Simulation summary

HfO2 [Pca21], N on O's site next to Ta on Hf's site, charge +1, at a 3-fold site of O, C1 symmetry / DFT-r2SCAN / nitrogen–tantalum bond distance in the defect center 1.997 angstrom / total spin magnetic moment 1 Bohr magnetons